Computed values

## rhombohedral barium titanate (R3m)
LDA results
average electron effective mass: 0.71 m0
lab value: BaTiO3 (phase not stated): electron mass = 10 m_e (smallest effective mass, slightly oxygen-deficient)

## Al₄N₃P (Pm)
DD-PBE0 results
computed maximum bandgap in the neighbourhood of the Fermi energy: 1.686 eV
computed energy gap between occupied and unoccupied states: 1.686 eV

## MgRu2Sn2 (P4/mbm), (100) surface, 3.7 Å film
r2SCAN results
⟨d_NN⟩: 2.619 angstrom
z_max − z_min of the slab's atomic positions: 3.215 angstrom
shortest interatomic contact: 2.396 angstrom

## Y3CuO (Cmcm), neutral Y-on-Cu antisite, 30-atom cell, from the pure elements
LDA results
remark: doubtful: it includes the strain energy of another functional's geometry
formation energy: 1.5 eV